First-principles data

At the GGA-PBE level, tetragonal CsPtSn4 intermetallic (I4/mcm) shows a mass density of 6.64 g/cm^3, an energy relative to the most stable decomposition products of 27 meV/atom, an E_coh of 3.48 eV per atom and a D(E_F) of 0.56 per eV per atom.
At the r²SCAN level, hexagonal scandium rhodium boride ScRh3B2 (P6/mmm) shows an atomic volume of 12.6 Å³/atom.
At the r2SCAN level, Cu2O, doped with 10^15 cm⁻³ N, grown at 950 °C with anion share 1 shows a log₁₀(p/cm⁻³) of 20.35, a base-10 logarithm of the compensating charge per cubic centimeter of 16.54 and a dopant chemical potential relative to saturation of -0.463 eV.
At the PBE-D4 level, LaLa[Rh(CN)6]2 shows a H2 binding strength of 9.52 kJ mol⁻¹ and a largest included sphere D_i of 4.81 Å.
According to r2SCAN+rVV10, tetragonal magnesium zinc oxide MgZnO2 (I4_1/amd) has a magnetization M of 0.00 μ_B/atom.
At the r²SCAN level, hexagonal Th3RuIr2Sn3 intermetallic (P-62m) shows a mass density of 12.55 g/cm^3, an energy relative to the most stable decomposition products of -33 meV/atom, an E_coh of 6.25 eV per atom and a D(E_F) of 0.41 per eV per atom.
According to r2SCAN with independent particles and HSE06's gap, at long wavelengths, tetragonal HfSi2PoO8 (I-4m2) (gap: HSE06, wavelength: 589, thickness: 500) has a zero-frequency IPA refractive index n(0) of 2.00 and a Δn(ω→0) in the IPA of 0.053.
At the HSE06 level, tetragonal rubidium gallium oxide RbGaO (I-4m2) shows a calculated E_g of 0.87 eV.
According to r2SCAN+rVV10, tetragonal ThCuPO (P4/nmm) has a ΔE_f of -2.21 eV per atom.
At the GGA-PBEsol level, hexagonal LaZnGa intermetallic (P6_3/mmc) shows an atomic volume of 22.4 Å³/atom.
At the GGA-PBE level, orthorhombic Ba2NiSn3 intermetallic (Pmmn) shows a mass density of 6.12 g/cm^3, an energy relative to the most stable decomposition products of 20 meV/atom, an E_coh of 3.56 eV per atom and a D(E_F) of 0.55 per eV per atom.
According to r2SCAN+rVV10, orthorhombic Hf2N2Po (Immm) has a ΔE_f of -1.54 eV per atom.
According to GGA-PBE, hexagonal RaPt2 intermetallic (P6/mmm) has a ΔE_f of -0.65 eV per atom.
According to r²SCAN, orthorhombic BaAcAl6 intermetallic (Pmm2) has a ΔE_f of -0.34 eV per atom.
At the r2SCAN+rVV10 level, rhombohedral cesium gallium iodide Cs3GaI4 (R3m) (spin-unpolarized) shows an atomic volume of 45.3 Å³/atom.
At the r2SCAN+rVV10 level, tetragonal cesium sodium telluride CsNaTe (P4/nmm) shows a magnetization M of 0.00 μ_B/atom.